DFT results

WMo2S6 (Cm, monoclinic) by SevenNet-l3i5+D3(BJ) (machine-learned potential) → volume 17.3 Å³ per atom
Ca2SnSiO6 (C2/m, monoclinic) by mBEEF (remark: doubtful: it includes the strain energy of another functional's geometry) → energy of mixing from CaSnO3 and CaSiO3 in the Cmcm structure 46.91 meV/atom